MS-B86bl predicts that Se on the Te site (SeTe) (3-fold site) in Sn₂Te₃ (R3̄m) (1 in 21) (remark: doubtful: it includes the strain energy of another functional's geometry) has a substitution energy of -0.15 eV.
HSE predicts that Al on the Ge site (AlGe) in La₂GeMoO₈ (I4̄) (1 in 5) (remark: doubtful: it includes the strain energy of another functional's geometry) has a substitution energy of -0.07 eV.
rev-vdW-DF2 predicts that In substituting for Mg in MgMoRh2 (P4/mmm) (1 in 8) (remark: doubtful: it includes the strain energy of another functional's geometry) has a substitution energy of -0.63 eV.
GGA-PBEsol gives In substituting for Ga (site 2 of 2) in CaGa4O7 (C2/c) (1 in 8) a substitution energy of 1.45 eV.